Simulation summary

Q: What does r2SCAN give for HgLi2SiSe3Te [Cc]?
A: The electron effective mass m* is 0.15 m_e.

Task: estimate the PBEsol result for Rh5PtNi4 [P3m1].
Answer: density of states within about 0.2 eV of the Fermi energy 1.827 states/eV per atom, spin polarization P close to the Fermi level -19.59 % and maximum spin magnetic moment on a single atom 0.803 μ_B